First-principles data

Compound  Symmetry  System  Functional  Remark  Result  experiment
ordered In0.125Al0.875N  #123  -  PBE+D3(BJ)  -  computed direct band gap 3.602 eV  -
NiAlF5 (nickel aluminum fluoride)  #12  under biaxial strain of -1.6% in the (001) plane  r2SCAN  -  maximum spin magnetic moment on a single atom 1.797 μ_B  -
AlInN2  P4/mmm  -  PET-OMat-S (machine-learned potential)  -  arithmetic mean of the Voigt and Reuss shear moduli 121.3 GPa; Young's modulus (Voigt–Reuss–Hill average) 299.1 GPa; elastic tensor component C11 377.7 GPa; elastic tensor component C12 45.16 GPa; elastic tensor component C13 135.9 GPa; elastic tensor component C33 292.8 GPa  -
Li2FeO3 (lithium iron oxide)  #12  under biaxial strain of +2% in the (001) plane  vdW-DF  -  mean density of states in a window of roughly ±0.4 eV centred on EF 0.415 states/eV per atom; maximum spin magnetic moment on a single atom 1.703 μ_B  -
intermetallic TaTiIr4  #216  -  revPBE  -  mean density of states in a window of roughly ±0.2 eV centred on EF 1.296 states/eV per atom  -
intermetallic MnRhHg2  #225  3 GPa  LDA  -  magnetization M 0.90 μ_B/atom  -
CdTeMoO6  #113  +2% biaxial strain in (001), no Poisson relaxation  HSE06@PBE  -  computed band gap Eg 4.64 eV  unstrained CdTeMoO6 (tetragonal, P-421m): band gap 3.59 eV
Li2IrReO6 (lithium iridium rhenium oxide)  #146  -  PBEsol  -  a-axis lattice constant 5.063 Å; lattice parameter c 13.32 Å; theoretical density 8.229 g/cm3; average nearest-neighbour interatomic distance 1.921 Å  -
NiFe  Cm  -2% biaxial strain in the (001) plane  PBE  -  a-axis lattice constant 7.897 Å; cell length b 3.474 Å; lattice parameter c 7.246 Å; theoretical density 8.535 g/cm3; average nearest-neighbour interatomic distance 2.466 Å; minimum first-shell coordination distance d_min of Fe 2.453 Å  unstrained NiFe (tetrataenite, P4/mmm): density 8.28 g/cm³
Ga5AlPAs5  P3m1  +1.5% uniaxial strain along [1-100]  revPBE  -  computed band gap Eg 0.45 eV  -
SnPtS4 (tin platinum sulfide)  #12  -  r2SCAN+rVV10  doubtful: it includes the strain energy of another functional's geometry  formation enthalpy -0.55 eV/atom  -
Cs2SnGeBr6  P4/m  -  WC  -  mh* (harmonic average over directions) 0.056 m0  -
HfVS4 (hafnium vanadium sulfide)  #164  under biaxial strain of +2% in the (0001) plane  PW91  -  mean density of states in a window of roughly ±0.4 eV centred on EF 0.425 states/eV per atom; spin polarization ratio near the Fermi energy 79.66 %; maximum spin magnetic moment on a single atom 1.129 μ_B  -
layered perovskite Sr2MoO4  #139  lattice fixed to that of Sr2SnO4  LDA  -  mean density of states in a window of roughly ±0.2 eV centred on EF 0.475 states/eV per atom; spin polarization ratio near the Fermi energy 3.03 %; maximum spin magnetic moment on a single atom 0.652 μ_B  -
intermetallic Fe4Co2PtNi  #12  under biaxial strain of +1% in the (001) plane  EAM (force field)  -  atomic volume 11.7 A^3/atom  -
GaInPSb  #160  -  LAK  -  computed direct band gap 0.425 eV  -
SiP  -  atomically thin sheet, lattice fixed to that of GeP  PBEsol  -  IP 5.74 eV  -
Li8HfO6 (lithium hafnium oxide)  #148  -  PBE0@PBE  -  computed direct band gap 8.161 eV  -
Mg4As2Se  #123  -  LDA  without LO-TO splitting  highest optical phonon frequency at Γ 278 cm⁻¹  -
kappa-Fe3AlC  Pm-3m  -  PBEsol  -  a-axis lattice constant 3.713 Å; theoretical density 6.701 g/cm3; average nearest-neighbour interatomic distance 2.010 Å; minimum first-shell coordination distance d_min of C 1.856 Å; maximum first-shell bond length around carbon 1.856 Å  a = 3.758 Å (CaTiO3 type)
K2Ag2SeTe  #99  -  PET-MAD-S 1.6 (machine-learned potential)  -  atomic volume 28.2 A^3/atom  -
VMo2S3Se3  #156  -  optB88-vdW  -  atomic volume 19.7 A^3/atom  -
intermetallic LaAg2  #74  under biaxial strain of +1% in the (010) plane  r2SCAN  -  atomic volume 24.5 A^3/atom  -
NaInS2 (sodium indium sulfide)  #166  under biaxial strain of -1.2% in the (0001) plane  PBE  -  strain energy 2.661 meV/atom; average in-plane stress (tensile positive) -1.503 GPa  -